DFT results

When cubic Al4GeP3 in P-43m is calculated with DFT (r2SCAN), the enthalpy of formation is -0.42 eV per atom. We ran DFT (r2SCAN) on LaAlBr6 in C2/c and found that its enthalpy of formation is -1.74 eV per atom.